Computed values

W (Pm-3n) by PBEsol → density of electronic states g(E) within roughly 0.2 eV on either side of the Fermi level 0.307 states/eV per atom
Pt2Nb (No. 227), same cell size and shape as NbNi2 by PBEsol → density of electronic states g(E) within roughly 0.2 eV on either side of the Fermi level 0.750 states/eV per atom, modulus of rigidity (Hill average) 321.8 GPa, aggregate Young's modulus Y (VRH) 852.8 GPa, elastic modulus C11 1126 GPa, elastic modulus C12 655.8 GPa, elastic modulus C44 396.9 GPa
Ni7W (No. 139) by MACE-MPA-0 (machine-learned potential) → formation energy -0.04 eV/atom
Cd2HgBeTe4 (Cm) by PBEsol → mean atomic volume 30.9 Å³/atom
Pd9Fe2Hf (No. 123), -1% (110) biaxial strain by r2SCAN → magnetic moment 0.75 μB/atom
CoMn2Ge (No. 123), -1.5% (001) biaxial strain by PBEsol → atomic orbital magnetic moment (most magnetic element) 0.019 μB, elastic strain energy 4.903 meV per atom, mean biaxial stress (tension positive) -4.205 GPa
InPt6Ge (No. 69) by LAK → calculated energy band gap 0.00 eV
Nb2MoAl12 (Cm), +0.5% uniaxial strain along [010] by PBEsol → density of electronic states g(E) within roughly 0.4 eV on either side of the Fermi level 0.458 states/eV per atom, elastic strain energy 0.203 meV per atom, axial stress under uniaxial loading (tensile positive) 0.934 GPa
C2H8CaN2O4Te2 (No. 14), 8 GPa by DD-RSH-CAM → calculated energy band gap 4.67 eV
MnAgIn2Te4 (I-42m), -1.5% biaxial strain in the (001) plane by LDA → magnetic moment 0.52 μB/atom
Hf3WO8 (P-4m2) by optB88-vdW → density of electronic states g(E) within roughly 0.4 eV on either side of the Fermi level 0.322 states/eV per atom
Mg2Al (P21/m) by LDA → density of electronic states g(E) within roughly 0.2 eV on either side of the Fermi level 0.448 states/eV per atom
GaBiAs2 (No. 160), same cell size and shape as BiSbAs2 by LDA → density of electronic states g(E) within roughly 0.2 eV on either side of the Fermi level 0.207 states/eV per atom, average electron speed at the Fermi level 4.444 10⁵ m/s
LuAu2 (P6/mmm), +3.6% uniaxial strain along [0001] by PBEsol → mean atomic volume 20.4 Å³/atom
Li5PSe (No. 123) by r2SCAN → formation energy -1.04 eV/atom
AlNiO3 (R3c), on the lattice of TiNiO3 by r2SCAN → density of electronic states g(E) within roughly 0.2 eV on either side of the Fermi level 0.212 states/eV per atom, spin polarisation of the electronic states near the Fermi level 100 %, modulus of rigidity (Hill average) 55.98 GPa, aggregate Young's modulus Y (VRH) 145.2 GPa, elastic modulus C11 220.0 GPa, elastic modulus C12 103.0 GPa